2H-YCuO2 (space group P63/mmc), +2.4% biaxial strain in the (10-10) plane, other dimensions held
functional: MVS
remark: doubtful
hole effective mass (harmonic mean over directions): 1.977 m_0

Mg$_4$HgPbSe$_4$Te$_2$ (space group Cm, monoclinic), biaxially strained by +3% in the (010) plane, cell otherwise fixed
functional: DFT (LDA)
hole effective mass (harmonic mean over directions): 0.844 m_0

Cs$_2$InI$_5$ (space group P4/mmm, tetragonal)
functional: r2SCAN+SOC
hole effective mass (harmonic mean over directions): 0.924 m_0

YIn$_2$AlN$_4$ (space group C2/m, monoclinic)
functional: DFT-r2SCAN
hole effective mass (harmonic mean over directions): 0.476 m_0

BaCaBiBr (space group R-3m, rhombohedral), -4.5% [1-100] uniaxial strain
functional: LDA (VWN)
hole effective mass (harmonic mean over directions): 1.092 m_0

K$_2$NaP (space group P6$_3$/mmc, hexagonal)
functional: DFT (LDA)
hole effective mass (harmonic mean over directions): 0.921 m_0

BaCa$_4$Te$_3$Se$_2$ (space group Cm, monoclinic)
functional: DFT-r2SCAN
hole effective mass (harmonic mean over directions): 0.421 m_0

C5H3BrN2Te2 (space group P1), at 4 GPa
functional: r2SCAN+D3(BJ)-ATM
hole effective mass (harmonic mean over directions): 0.414 m_0

CsGaBr$_6$ (space group P1, triclinic)
functional: DFT-PBEsol
remark: doubtful
hole effective mass (harmonic mean over directions): 2.254 m_0

Mg$_6$Te$_5$Se (space group C2/m, monoclinic), under uniaxial strain of -3.6% in the [010] direction, other dimensions fixed
functional: DFT-PBEsol
hole effective mass (harmonic mean over directions): 0.304 m_0
strain energy: 10.65 meV per atom
longitudinal stress in uniaxial tension (+) or compression (−): -3.956 GPa

HfTi$_2$Pt$_4$Sb$_4$ (space group Aem2, orthorhombic)
functional: DFT-PBEsol
remark: doubtful: it relaxed to a cell whose proportions differ from the given one's by over 8%
hole effective mass (harmonic mean over directions): 0.491 m_0
energy per atom referenced to the I-42m atomic arrangement: -3.422 meV per atom

Mg3GaN3 (space group P63/mmc)
functional: DFT-r2SCAN
hole effective mass (harmonic mean over directions): 0.857 m_0
shear modulus (VRH average): 30.85 GPa
VRH-averaged elastic modulus E: 84.04 GPa
elastic stiffness coefficient c$_{11}$: 147.6 GPa
elastic stiffness coefficient c$_{12}$: 86.39 GPa

BaTl2MoWO8 (space group R3m)
functional: DFT-PBEsol
hole effective mass (harmonic mean over directions): 1.128 m_0

PbZnTe$_2$ (space group R3m, rhombohedral), ε$_{biax}$ = -1% in the (0001) plane
functional: rSCAN
hole effective mass (harmonic mean over directions): 0.418 m_0

Pb$_5$S$_2$SeTe$_2$ (space group I4mm, tetragonal), ε$_{biax}$ = +1.6% in the (110) plane
functional: DFT-r2SCAN
hole effective mass (harmonic mean over directions): 0.344 m_0
strain energy: 4.392 meV per atom
average in-plane stress (σ$_{xx}$ + σ$_{yy}$)/2 (tensile > 0): 1.380 GPa

Cs$_2$KHTe$_2$O$_8$ (space group C2/m, monoclinic)
functional: DFT-HSE06
remark: doubtful
hole effective mass (harmonic mean over directions): 5.961 m_0

SrAg2GeS2Se2 (space group P21212)
functional: DFT-r2SCAN
hole effective mass (harmonic mean over directions): 0.421 m_0
energy per atom referenced to the C2 atomic arrangement: 0.526 meV per atom

YCuSTe (space group P2$_1$/c, monoclinic), applied [010]–[100] shear of +1.5%
functional: DFT-r2SCAN
hole effective mass (harmonic mean over directions): 0.457 m_0
strain energy: 0.562 meV per atom
shear stress τ: 0.553 GPa

C$_6$H$_7$NO$_3$ (space group P2$_1$/m, monoclinic), 3 GPa
functional: DFT (LDA)
remark: doubtful
hole effective mass (harmonic mean over directions): 2.028 m_0

BaP2O6 (space group C2/c)
functional: DFT-r2SCAN
hole effective mass (harmonic mean over directions): 2.488 m_0

Mg4Zn4Se7Te (space group P3m1)
functional: DFT (LDA)
hole effective mass (harmonic mean over directions): 0.407 m_0

As4S2TeSeCl4 (space group Cm)
functional: DFT (LDA)
hole effective mass (harmonic mean over directions): 1.425 m_0

Cd$_5$Zn$_2$Se$_7$ (space group R3m, rhombohedral), ε$_{biax}$ = +1.5% in the (0001) plane
functional: DFT-r2SCAN
hole effective mass (harmonic mean over directions): 0.271 m_0
strain energy: 3.089 meV per atom
average in-plane stress (σ$_{xx}$ + σ$_{yy}$)/2 (tensile > 0): 1.330 GPa

Cd4GeSiO8 (space group P2/m), +1.6% biaxial strain in the (010) plane
functional: DFT-r2SCAN
remark: doubtful: two programs disagree under PBEsol
hole effective mass (harmonic mean over directions): 1.804 m_0